formula, space group, theory, result
Al6 Ca4 Cr1 O16, I-4, DFT-r2SCAN, EFG tensor eigenvalue V_zz for Ca 3.63 ×10²¹ V/m²; η_Q(Ca) 0.47; Ca quadrupolar coupling constant C_Q (absolute value) 3.58 MHz; Ca NQR frequency ν_NQR (highest line) 0.750 MHz; EFG tensor eigenvalue V_zz for Cr -0.68 ×10²¹ V/m²; η_Q(Cr) 0.00
H4 Pu2 Se1, R-3m, DFT-r2SCAN, EFG tensor eigenvalue V_zz for Se 5.26 ×10²¹ V/m²; η_Q(Se) 0.00
F8 H2 Na2 Sn1, C2/m, DFT-r2SCAN, EFG tensor eigenvalue V_zz for Na -0.48 ×10²¹ V/m²; η_Q(Na) 0.11; Na quadrupolar coupling constant C_Q (absolute value) 1.21 MHz; Na NQR frequency ν_NQR (highest line) 0.604 MHz; EFG tensor eigenvalue V_zz for Sn 7.02 ×10²¹ V/m²; η_Q(Sn) 0.09
Ca1 Cs2 O6 Se2, R-3m, DFT-r2SCAN, EFG tensor eigenvalue V_zz for Cs -1.21 ×10²¹ V/m²; η_Q(Cs) 0.00; Cs quadrupolar coupling constant C_Q (absolute value) 0.100 MHz; Cs NQR frequency ν_NQR (highest line) 0.021 MHz; EFG tensor eigenvalue V_zz for Ca -0.52 ×10²¹ V/m²; η_Q(Ca) 0.00
Sb1 Se2 Sn4 Te1, P2/m, r2SCAN+rVV10, EFG tensor eigenvalue V_zz for Sb 3.52 ×10²¹ V/m²; η_Q(Sb) 0.03; Sb quadrupolar coupling constant C_Q (absolute value) 46.3 MHz; Sb NQR frequency ν_NQR (highest line) 13.9 MHz; EFG tensor eigenvalue V_zz for Te 3.63 ×10²¹ V/m²; η_Q(Te) 0.53
Al1 Ca2 Ni4 Si3, P-4m2, DFT-r2SCAN, EFG tensor eigenvalue V_zz for Ca 1.20 ×10²¹ V/m²; η_Q(Ca) 0.43; Ca quadrupolar coupling constant C_Q (absolute value) 1.18 MHz; Ca NQR frequency ν_NQR (highest line) 0.248 MHz; EFG tensor eigenvalue V_zz for Al -1.15 ×10²¹ V/m²; η_Q(Al) 0.00
Cl6 Cs2 Cu1 Hg1, I4/mmm, r2SCAN+U+rVV10, EFG tensor eigenvalue V_zz for Cs -0.78 ×10²¹ V/m²; η_Q(Cs) 0.00; Cs quadrupolar coupling constant C_Q (absolute value) 0.064 MHz; Cs NQR frequency ν_NQR (highest line) 0.014 MHz; EFG tensor eigenvalue V_zz for Cu -10.5 ×10²¹ V/m²; η_Q(Cu) 0.00
Au1 Hg1 Na1 S2, Pccm, r2SCAN+rVV10, EFG tensor eigenvalue V_zz for Na 0.28 ×10²¹ V/m²; η_Q(Na) 0.82; Na quadrupolar coupling constant C_Q (absolute value) 0.707 MHz; Na NQR frequency ν_NQR (highest line) 0.391 MHz; EFG tensor eigenvalue V_zz for S -3.31 ×10²¹ V/m²; η_Q(S) 0.77
Mn4SiO4(TeO3)Cl2, P21/m, r2SCAN+U+rVV10, EFG tensor eigenvalue V_zz for Si -0.70 ×10²¹ V/m²; η_Q(Si) 0.75; EFG tensor eigenvalue V_zz for Te -44.9 ×10²¹ V/m²; η_Q(Te) 0.04
In2 Sc1 Sr1, P4/mmm, DFT-r2SCAN, EFG tensor eigenvalue V_zz for Sr -3.43 ×10²¹ V/m²; η_Q(Sr) 0.00; Sr quadrupolar coupling constant C_Q (absolute value) 25.3 MHz; Sr NQR frequency ν_NQR (highest line) 4.21 MHz; EFG tensor eigenvalue V_zz for Sc 2.21 ×10²¹ V/m²; η_Q(Sc) 0.00
C4H14F6N2O6P2U2, P21/c, r2SCAN+rVV10, EFG tensor eigenvalue V_zz for N -2.48 ×10²¹ V/m²; η_Q(N) 0.89; N quadrupolar coupling constant C_Q (absolute value) 1.22 MHz; N NQR frequency ν_NQR (highest line) 1.19 MHz; EFG tensor eigenvalue V_zz for P -1.92 ×10²¹ V/m²; η_Q(P) 0.40
Cu4 Sb1 Sn1, F-43m, DFT-r2SCAN, EFG tensor eigenvalue V_zz for Cu -6.42 ×10²¹ V/m²; η_Q(Cu) 0.00; Cu quadrupolar coupling constant C_Q (absolute value) 34.2 MHz; Cu NQR frequency ν_NQR (highest line) 17.1 MHz; EFG tensor eigenvalue V_zz for Sn 0.00 ×10²¹ V/m²; EFG tensor eigenvalue V_zz for Sb 0.00 ×10²¹ V/m²
La4CoZn2, P21/m, DFT-r2SCAN, EFG tensor eigenvalue V_zz for Co 14.5 ×10²¹ V/m²; η_Q(Co) 0.17; Co quadrupolar coupling constant C_Q (absolute value) 147 MHz; Co NQR frequency ν_NQR (highest line) 31.4 MHz
La1 Na5 O16 W4, I4₁/a, DFT-r2SCAN, EFG tensor eigenvalue V_zz for La -3.04 ×10²¹ V/m²; η_Q(La) 0.00; La quadrupolar coupling constant C_Q (absolute value) 15.1 MHz; La NQR frequency ν_NQR (highest line) 3.24 MHz; EFG tensor eigenvalue V_zz for W -13.5 ×10²¹ V/m²; η_Q(W) 0.38
Cu1 Fe4 Zn4, I4/mmm, DFT-r2SCAN, EFG tensor eigenvalue V_zz for Fe -2.87 ×10²¹ V/m²; η_Q(Fe) 0.11; EFG tensor eigenvalue V_zz for Cu 1.91 ×10²¹ V/m²; η_Q(Cu) 0.00; Cu quadrupolar coupling constant C_Q (absolute value) 10.1 MHz; Cu NQR frequency ν_NQR (highest line) 5.07 MHz
VRh2Pt6, C2/m, DFT-r2SCAN, EFG tensor eigenvalue V_zz for V -0.25 ×10²¹ V/m²; η_Q(V) 0.77; V quadrupolar coupling constant C_Q (absolute value) 0.315 MHz; V NQR frequency ν_NQR (highest line) 0.063 MHz; EFG tensor eigenvalue V_zz for Rh -1.67 ×10²¹ V/m²; η_Q(Rh) 0.67